Computed values

Task: estimate the HISS result for a substitutional palladium impurity at the gallium site (Pd_Ga) in zinc-blende gallium arsenide [F-43m] (net spin 2 μB at charge +1 and 3 μB at charge 0) (remark: the spin is unsure; such values missed their lab check).
Answer: vertical emission energy for recombination of a conduction band electron with the defect in charge state +1 1.55 eV and vertical absorption energy for exciting a valence band electron to the defect at charge +1 0.17 eV

Task: estimate the HSE06 result for a substitutional potassium impurity at the silicon site (K_Si) in zircon-type hafnium silicate (remark: a charge may not be stable; the host's gap may be too narrow).
Answer: ε(+1/0) − E_v 2.41 eV, donor ionization energy (+1/0) 4.84 eV, acceptor ionization energy (0/-1) 2.50 eV and E_c − ε(0/-1) 4.74 eV

Task: estimate the r²SCAN on HSE06 geometries result for Li on Al's site next to Ti on Al's site in wurtzite AlN [P63mc] (charge +1, spin 1, about C1 symmetry, nucleus: Al with 4 N at 1.87 to 1.89 Å, 1.89 Å from the atom with the most spin) (remark: the ground state is unsure).
Answer: e²qQ/h of ²⁷Al 3.55 MHz and Voronoi spin population of the atom -0.003 electrons

Task: estimate the PBEsol result for Nb2 cluster adsorbed on the clean (-111) surface of monoclinic HfO₂ (lowest form found, unreacted with the surface) (remark: the same calculation in r2SCAN+rVV10 missed its lab check; rests on an intact structure that is metastable against reacting with the surface).
Answer: island binding energy per atom with respect to well-separated adatoms (> 0 if bound) 1.61 eV and energy to remove one atom from the cluster as an isolated adatom 3.23 eV

Task: estimate the harmonic transition-state theory on optB88-vdW//rev-vdW-DF2 result for the formation of N₂* and O* from N₂O* on the Rh(111) slab with EtCp preadsorbed at a surface density of 1.9 nm⁻² (1.57 nm² cell) (remark: the same calculation in rev-vdW-DF2 missed its lab check on clean surfaces' barriers; no saddle was found on the path).
Answer: log10 of the forward rate constant in s⁻¹ at 200 °C 13.0, log10 of the forward rate constant in s⁻¹ at 300 °C 13.1, log10 of the forward rate constant in s⁻¹ at 400 °C 13.1, base-10 logarithm of the per-site reverse rate constant in s⁻¹ at 300 °C and unit coverages -6.9 and decadic logarithm of the reactive sticking coefficient at 300 °C in the absence of blocking by the layer 0.0

Q: What does r²SCAN-D4/SMD//B3LYP-D4 give for Si-C bond cleavage of the SiF₃-CH₂NH₂ cluster by the HF₂⁻ anion in aqueous solution (pristine or plasma-exposed low-k film model) (3 further explicit waters, etchant at 1 mol/L, associative path) (remark: this method missed its lab check)?
A: The Gibbs energy of activation at 25 °C taken as the largest increase from the reactants or any preceding minimum is 108.6 kJ mol⁻¹ and the log10 of the Eyring rate constant per bond (s⁻¹) at 25 °C and 1 M etchant is -6.2.

Q: What does harmonic transition-state theory on optB88-vdW//rev-vdW-DF2 give for the elementary step Mo(PF₃)₅* → Mo(PF₃)₄* + PF₃* on the Mo/N termination of β-Mo₂N(001) (remark: the same calculation in rev-vdW-DF2 missed its lab check on barriers; the path may rise further; a lower path, on which other bonds change too, may exist; only an estimate, as no saddle converged)?
A: The log10 of the forward rate constant in s⁻¹ at 200 °C is 5.9, the log10 of the forward rate constant in s⁻¹ at 300 °C is 7.0, the log10 of the forward rate constant in s⁻¹ at 400 °C is 7.8 and the base-10 logarithm of the per-site reverse rate constant in s⁻¹ at 300 °C and unit coverages is -5.0.

Q: What does LAK on r²SCAN geometries give for a Zn atom (bonded to 4 O at 2.00 to 2.11 Å) in a-In–Ga–Zn–O with cation ratio In:Ga:Zn = 1:3:6 (defect-free, quenched sample 5) (remark: such values missed their lab check; a learned potential made the glass)?
A: The C_Q(⁶⁷Zn) is 25.6 MHz.

Task: estimate the r²SCAN result for a Ga atom (with a share of the trapped electrons; neighbours O at 1.88, 1.97 and 2.03 Å; nearest metal Ga at 2.52 Å; 1.51 Å from the defect) at an O vacancy with one H 2.2 Å away (charge -1; as H on metal; the missing O was bonded to 3 Ga; the metals nearest to the vacant site are Ga at 1.5 Å, Ga at 1.6 Å, Ga at 2.2 Å, In at 3.2 Å and Ga at 3.4 Å) in amorphous In-Ga oxide (In:Ga = 1:5) (remark: such values missed their lab check; a learned potential made the glass; metals trap two of the electrons, and in HSE06 such forms are almost never as stable as charge +1).
Answer: ⁷¹Ga QCC (C_Q) 23.7 MHz and electric field gradient asymmetry parameter 0.70

Q: What does HSE06 give for Al on Ge's site next to interstitial H in diamond-cubic Ge [Fd-3m] (in its lowest form at each charge)?
A: The lowest principal value of the force dipole tensor at defect charge q = 0 (positive when it dilates the crystal) is 4.7 eV, the P_2 (q = 0), elastic dipole tensor eigenvalue with P_1 ≤ P_2 ≤ P_3 (positive for expansion) is 5.0 eV and the highest principal component of the elastic dipole tensor, P_max (charge state 0, positive for expansion of the host) is 7.0 eV.

Task: estimate the HSE06 (relaxed in HSE06) + transition-state theory with r²SCAN prefactors result for interstitial hydrogen in amorphous indium tin zinc oxide (In:Sn:Zn = 3:1:2) (mean over sites) (remark: a learned potential made the glass; not checked against measurements; in r2SCAN it would probably ionise first at some sites; a larger cell would probably lower r2SCAN's barrier at some sites; leaves out hops that are too fast for the theory, which lowers the mean).
Answer: log10(k/s⁻¹) of the lowest-barrier metal-to-metal H hop at 400 °C, q = -1 7.2

Q: What does r²SCAN on HSE06 geometries give for the calcium-iron pair (Ca_Ga–Fe_Ga) in wurtzite gallium nitride (charge +1, spin 5/2, about Cs symmetry, nucleus: Ga with 4 N at 1.92 to 1.97 Å, 6.24 Å from the atom with the most spin, mean of 2 alike) (remark: the ground state is unsure)?
A: The ⁶⁹Ga nuclear quadrupole coupling eQV_zz/h is 19.4 MHz and the Voronoi spin population of the atom is -0.007 electrons.

Task: estimate the r²SCAN+rVV10//rev-vdW-DF2 result for N(CH₃)₂ adlayer on the Al-terminated NiAl (100) facet (1.0 nm² cell) (remark: not checked against measurements; a forced packing, past saturation).
Answer: average formation energy per adsorbate at a coverage of 7.0 nm⁻², relative to gas-phase CH₄, NH₃ and H₂ 1.91 eV

Task: estimate the harmonic transition-state theory on r²SCAN+rVV10//rev-vdW-DF2 result for N₂H₄* → NH₂NH* + H* on acac-precovered Mo(110) (2.3 acac/nm²) (1.75 nm² cell, acac: acetylacetonate) (remark: the same calculation in rev-vdW-DF2 missed its lab check on clean surfaces' barriers; the layer has a lower arrangement that the search missed; any barrier to entering the layer is left out).
Answer: decadic logarithm of the reactive sticking coefficient at 300 °C in the absence of blocking by the layer 0.0

Q: What does PBEsol on r²SCAN geometries give for dissolved Nb in RhAl [Pm-3m] (rich limits set by the pure elements or spontaneous vacancies, ignoring other compounds) (remark: the same calculation in r2SCAN missed its lab check)?
A: The equilibrium E_a for Al-vacancy-assisted diffusion from the ground-state site, Rh-rich is 2.86 eV and the Q (V_Al mechanism, equilibrium, Al-rich, from the most stable site) is 5.72 eV.

Q: What does r²SCAN+rVV10 give for the reaction Si-CH3 + CH3OH → Si-OCH3 + CH4 of one molecule with one Si-CH3 bond in hydrogenated amorphous silicon carbide (SiC:H) with 42% H (modelled as Si40C44H60) (at one 1.86 Å bond picked as typical, with the attacked Si bonded to 4 C, and the leaving C to 3 H and 1 Si at angles of 107°, 113° and 114° to the bond, in the product) (remark: the glass is a bond-switching model)?
A: The atoms-in-molecules (AIM) charge on the Si undergoing attack is 2.89 e and the Bader charge of the molecule-derived O is -1.41 e.

Q: What does RPBE//rev-vdW-DF2 give for the reaction HfCp2NCl* + H* → HfCp2N* + HCl* on Hf/N-terminated HfN(100) (remark: a much lower path may exist; only an estimate, as no saddle converged; a reactant or product has no intact minimum)?
A: The E_act vs. separately adsorbed reactants is 3.58 eV.

Task: estimate the RPBE on rescaled rev-vdW-DF2 geometries result for outward diffusion of H at the Si/Ti-terminated C54-TiSi2(131) surface (axes a < b < c, 1.4 H atoms/nm², from its most stable site 2.15 to 4.3 Å deep to that up to 2.15 Å deep) (remark: not checked against measurements).
Answer: overall electronic energy barrier (w/o ZPVE) 0.36 eV

Task: estimate the r²SCAN result for the gallium-vacancy pair (Ga_Al–V_O) in alpha-alumina [R-3c] (net spin 0 μB at charge 0 and 1 μB at charge -1) (remark: the carrier changes its orbital on the way; such barriers missed their lab check, and real ones can be far lower).
Answer: Marcus electron-capture barrier, q = 0 0.08 eV

Task: estimate the HISS result for a Si vacancy near the interface of pseudomorphic Ge on Si(001) (4.8 Å into the Si from interface 1, at a site bonded to 4 Si) (remark: one site in one model; the same calculation in HSE06 missed its lab check).
Answer: (-1/-2) charge transition level above the Ge VBM 0.16 eV

Task: estimate the HSE06 result for N on O's site near the interface of amorphous Al2O3 on amorphous InGaZnO4 (2.6 Å into the amorphous Al2O3 from interface 2, at a site bonded to 2 Al) (remark: one site in one model; one charge is only metastable; includes a wider rearrangement of the stack; not converged with the cell's size; an unsure charge correction; its depth differs with its charge; this method missed its lab check; includes rebonding).
Answer: mass-weighted distortion ΔQ (+4/+3) 24.5 amu^½ Å

Q: What does r²SCAN+rVV10 give for a C atom (bonded to O and Mo, and to O of the surface) of intact adsorbed Mo(CO)6 on clean MgO(100) surface (coverage 0.71 per nm²) (remark: a bond of the surface opens)?
A: The C–O bond length is 1.41 Å, the C–Mo bond length is 2.29 Å, the interatomic distance of the C-O bond (adsorbate to substrate) is 1.24 Å and the height z (z = 0 at the top heavy atom of the adsorbate-free surface) is 1.7 Å.

Task: estimate the PBEsol result for the band of the O-H stretch of weakly hydrogen-bonded OH bonded to Si (one mode per cell) at the reacting site before the step Zn-O-H* + Hf(NMe2)4 → Zn-O-Hf(NMe2)3* + HNMe2 (earlier: ZnMe2 binds at O-H and loses Me as CH4, then H2O replaces the grafted group's Me with OH, releasing CH4) on (101) surface of α-cristobalite SiO₂ with 4.9 Q³ silanols/nm² (1.6 nm² cell) (remark: such values missed their lab check in r2SCAN+rVV10).
Answer: ω_harm 3494 1/cm

Q: What does harmonic transition-state theory on r²SCAN+rVV10//rev-vdW-DF2 give for the reaction CH3CH2I* → C2H5* + I* on Ir(111) precovered with 11.6 F per nm² (1.03 nm² cell) (remark: the same calculation in rev-vdW-DF2 missed its lab check on clean surfaces' barriers)?
A: The log10 of the forward rate constant in s⁻¹ at 200 °C is 9.3, the log10 of the forward rate constant in s⁻¹ at 300 °C is 10.0, the log10 of the forward rate constant in s⁻¹ at 400 °C is 10.5 and the base-10 logarithm of the per-site reverse rate constant in s⁻¹ at 300 °C and unit coverages is -1.6.